{"formula": "FeCo2NiB2", "sg": "Fmm2", "case": "-1% biaxial strain in the (100) plane", "xc": "PBE", "density of states within about 0.2 eV of the Fermi level [states/eV per atom]": 0.979, "spin polarisation near the Fermi level [%]": -48.19, "largest spin moment on one atom [μB]": 1.859}
{"formula": "Sr2VNbO6", "sg": "P4/mmm, tetragonal", "xc": "PBE", "magnetic moment [μB/atom]": 0.18}
{"formula": "InSbTe2Se", "case": "2D slab, fixed BiSbTe2Se cell", "xc": "r²SCAN", "remark": "doubtful", "electron affinity [eV]": 5.17}
{"formula": "HfRuP", "sg": "P-62m", "case": "-2% biaxial strain in the (11-20) plane", "xc": "PET-MAD-S 1.6 (machine-learned potential)", "energy relative to the unstrained cell [meV/atom]": 12.95, "mean in-plane stress, positive in tension [GPa]": -7.118}